HSE06 gives AlAsSSe3 (space group #1) a largest As–ligand distance in the first coordination shell of 2.332 Å.

r2SCAN gives In3PAsSb (space group #6) (under biaxial strain of +1% in the (001) plane) a largest As–ligand distance in the first coordination shell of 2.708 Å and a relative change in the (001) interplanar spacing of -0.570 %.

r2SCAN gives Ga4Al4P5As3 (space group #25) (under an applied pressure of 8 GPa) a largest As–ligand distance in the first coordination shell of 2.377 Å and a ΔV/V_0 of -7.715 %.

r2SCAN predicts that In3GaAs2Sb2 (space group #25) (under biaxial strain of -1.5% in the (001) plane) has a largest As–ligand distance in the first coordination shell of 2.657 Å and a relative change in the (001) interplanar spacing of 1.524 %.

HSE06 predicts that In3GaAl4SbAs7 (space group #6) (under biaxial strain of +1.2% in the (100) plane) has a largest As–ligand distance in the first coordination shell of 2.654 Å and a relative change in the (100) interplanar spacing of -0.919 %.

HSE06 gives Al5As3Se3 (space group #25) (under an applied pressure of 1.5 GPa) a largest As–ligand distance in the first coordination shell of 2.447 Å and a ΔV/V_0 of -2.731 %.

r2SCAN gives Ga4Al2P3As3 (space group #6) (+2.4% [100] uniaxial strain) a largest As–ligand distance in the first coordination shell of 2.475 Å and a mean transverse strain ε_trans of -0.528 %.

r2SCAN predicts that In5GaAs3Sb3 (space group #25) (under biaxial strain of +1.5% in the (100) plane) has a largest As–ligand distance in the first coordination shell of 2.703 Å and a relative change in the (100) interplanar spacing of -0.937 %.

PBEsol gives InAl2As3 (space group #44) (+1% [001] uniaxial strain) a largest As–ligand distance in the first coordination shell of 2.639 Å and a mean transverse strain ε_trans of -0.337 %.

HSE06 predicts that CdAl4As2P2S (space group #6) (under biaxial strain of +1.5% in the (001) plane) has a largest As–ligand distance in the first coordination shell of 2.577 Å and a relative change in the (001) interplanar spacing of -0.803 %.

r2SCAN gives In2Al2NAs3 (space group #38) a largest As–ligand distance in the first coordination shell of 2.670 Å.

r2SCAN+D3(BJ) gives AsO2 (space group Pmna) (at 1.5 GPa) a largest As–ligand distance in the first coordination shell of 1.818 Å and a ΔV/V_0 of -2.211 %.

r2SCAN predicts that Al5N3PAs (space group #44) (under biaxial strain of +0.5% in the (010) plane) has a largest As–ligand distance in the first coordination shell of 2.354 Å.